DFT results

formula  case  functional  remark  result
unsupported 8-cation-layer Hf₀.₅Zr₀.₅O₂ (1̄01) slab cleaved from the monoclinic P21/c phase  Hf/Zr in alternate layers, double-sided adsorption, 1 HF per side, cell area 35 Å²  LDA on r2SCAN+rVV10 geometries  not checked against measurements  surface energy (mean of both faces, relative to the crystal and free HF at 0 K) 0.5 J/m²; energy relative to the bulk monoclinic (P21/c) phase and free HF at 0 K 133.5 meV per cation; energy change from the bare film (per HF taken up, negative if favorable) -2.383 eV
gas-phase reaction SiCl(CH3)3 + Si(OH)2(OSiH3)2 → Si(CH3)3(OSi(OH)(OSiH3)2) + HCl  second reactant: a molecular model of a geminal silanol; surface modeled: silica  transition-state theory with Eckart tunneling on PBE0-D3(BJ)//ωB97X-D3(BJ)  not checked against measurements  log10 of the rate constant in cm³ molecule⁻¹ s⁻¹ (100 °C, high-pressure limit) -31.2; log10 of the rate constant in cm³ molecule⁻¹ s⁻¹ (200 °C, high-pressure limit) -28.2; log10 of the rate constant in cm³ molecule⁻¹ s⁻¹ (300 °C, high-pressure limit) -26.2; log10 of the rate constant in cm³ molecule⁻¹ s⁻¹ (400 °C, high-pressure limit) -24.8
AlN glass  reaction Al-N + H2O → Al-OH + H-N of one molecule with one Al-N bond, one site picked for a low TS, d(Al–N) = 1.86 Å, CN(attacked Al) = 4 N, CN(leaving N) = 4 Al, ∠Al–N–Al = 86°, 107°, 162° to the bond  rev-vdW-DF2 on r2SCAN+rVV10 geometries  the same calculation in r2SCAN+rVV10 missed its lab check on reaction energies; a learned potential made the glass; other bonds change too; the search is unsure in glasses with a metal; the molecule falls apart with no barrier; the attacked bond doesn't fully break  reaction energy (from the free gas and the empty glass, negative if favourable) -1.49 eV
the gas-phase dissociative ionization e⁻ + ZnFCl → ZnF + Cl⁺ + 2 e⁻  -  PBE0-D3(BJ)//ωB97X-D3(BJ)  not checked against measurements  thermochemical threshold energy at 0 K 17.28 eV
gaseous HfCp(OH)  name: (cyclopentadienyl)(hydroxo)hafnium  CCSD(T)//ωB97X-D3(BJ)  not checked against measurements  vertical ionization energy 6.33 eV; adiabatic ionization energy 6.11 eV; vertical electron affinity 0.35 eV; adiabatic electron affinity 0.38 eV; anion vertical detachment energy 0.38 eV
hydroxylated anatase TiO₂(001) surface with a terminal OH density of 4.7 nm⁻²  reaction OH* + EtSH → SEt* + H2O (surface group's replacement), slab model with a 1.28 nm² lateral cell  r2SCAN+rVV10  not checked against measurements  adsorption energy before reaction (negative if bound) -0.68 eV; reaction energy (from the separated reactants to the separated products) 0.32 eV; reaction energy (from the separated reactants to the adsorbed products, before desorption) -0.13 eV; desorption energy of the gaseous product 0.45 eV
gaseous CF3C≡CF⁺  doublet, cation of: tetrafluoropropyne  ωB97X-D3(BJ)  -  shortest C-F bond length 1.218 Å; longest C-F bond length 1.321 Å; shortest C-C bond length 1.240 Å; longest C-C bond length 1.534 Å
amorphous HfO2 on amorphous InGa3Zn2O8  Zn atom (bonded to 4 O at 1.88 to 2.13 Å; 2.2 Å from the defect's centre; 4.3 Å into the amorphous InGa3Zn2O8 from the interface) at an O vacancy (charge +2; 2.5 Å into the amorphous InGa3Zn2O8 from the interface) in a stack  PBEsol ΔSCF on HSE06 geometries  atoms' shifts narrowly missed their lab check; one small model of the interface; includes a wider rearrangement of the stack  core-level Zn 2p binding-energy shift (relative to the same atom without the defect) 0.93 eV; initial-state part of the Zn 2p shift (relative to the same atom without the defect) 0.94 eV; final-state (screening) part of the Zn 2p shift (relative to the same atom without the defect) -0.01 eV
NH₂_ads on molybdenum (111)  -  optB88-vdW//rev-vdW-DF2  the same calculation in rev-vdW-DF2 missed its lab check  formation energy (against NH3(g) and H2(g)) -1.25 eV
Pt in place of one Ru atom 3.0 Å below the Ru(10-10) surface  -  rev-vdW-DF2  -  height of Pt above the clean surface's top atoms -3.01 Å; displacement of Pt from the lattice site 0.01 Å; distance from Pt to the nearest Ru 2.68 Å; Bader charge of Pt -0.46 e; largest displacement of a host atom 0.04 Å
amorphous InGaZnO₄ cooled from the melt at 270 K/ps  O atom (bonded to 2 Ga and 1 Zn at 1.83 to 2.02 Å), defect-free, melt-quenched sample 7  r2SCAN meta-GGA  such values missed their lab check; a learned potential made the glass  quadrupole coupling C_Q of ¹⁷O 4.66 MHz; field-gradient asymmetry η 0.36
In₂O₃ in the amorphous phase  In atom (neighbours O at 2.11, 2.15, 2.17, 2.21 and 2.25 Å; H at 1.93 Å; nearest metal In at 3.23 Å; 1.93 Å from the defect) at an O vacancy holding two H (charge +2; as one H on metal and a hydroxyl; the missing O was bonded to 4 In; nearest metals In at 1.9 Å, In at 2.2 Å, In at 2.3 Å, In at 2.5 Å and In at 3.7 Å)  HSE06 on r2SCAN geometries  such values missed their lab check, which had only other elements; a learned potential made the glass  quadrupole coupling C_Q of ¹¹⁵In 88 MHz; field-gradient asymmetry η 0.87
[TaOF₃(OH)(H₂O)]⁻ + HF = [TaF₄(OH)₂]⁻ + H₂O (aqueous)  -  PBE0-D3(BJ)/SMD//B3LYP-D4 with 12 explicit outer waters  not checked against measurements, and ωB97M-V/SMD's mean absolute error on binding constants is 1.8 log units  log10 of the equilibrium constant at 25 °C 4.2
Hf-substituted anatase TiO₂ (3 Hf on Ti sites per 8 formula units)  one quasirandom arrangement, vanishing stress tensor, sp. gr. P2, ideal anatase crystal axes labeled so that a ≤ b  DFT-LDA  the same calculation in PBEsol on the r2SCAN+rVV10 structure missed its lab check  optical permittivity along a 5.77; optical permittivity along b 5.77; optical permittivity along c 5.30
gas-phase silylation Rh(CH2CHCHCH2)Cp + SiH4 → Rh(CH2CHCHCH2)(SiH3) + CpH  -  ωB97X-D3(BJ)  -  reaction entropy at 298 K and 1 bar 51.0 J/(mol K); zero-point contribution to the reaction enthalpy -1.9 kJ/mol
β-SiC  Pt in an interstitial position (Ptᵢ), using elemental reference phases for the atomic chemical potentials  r2SCAN with HSE06 band edges  a lower state may be missing; not checked against measurements  formation energy with Fermi level in mid gap 8.47 eV; most stable charge with Fermi level in mid gap 1 e